Simulation summary

Na5TlO4 (space group Pmmn) / r²SCAN / net magnetic moment: 0.00 μB/atom